Computed values

NbPd4In (C2/m) by r²SCAN → spectral reflectance R(λ) at 450 nm 58 %, spectral reflectance R(λ) at 550 nm 56 %, spectral reflectance R(λ) at 633 nm 56 %, spectral reflectance R(λ) at 650 nm 57 %
SrTe₂Y (R3̄m) by r2SCAN+rVV10 → spectral reflectance R(λ) at 450 nm 19 %, spectral reflectance R(λ) at 550 nm 12 %, spectral reflectance R(λ) at 633 nm 10 %, spectral reflectance R(λ) at 650 nm 10 %